perovskite-structured AgNbO3, P21/c, stress-free
functional: r2SCAN+rVV10
remark: not checked against measurements
average Ag bond length: 2.596 Å
minimum bond length around Ag: 2.388 Å
effective coordination number of Ag: 8
maximum displacement d_max of Ag from its ideal site: 0.06 Å
average Nb bond length: 1.971 Å
minimum bond length around Nb: 1.884 Å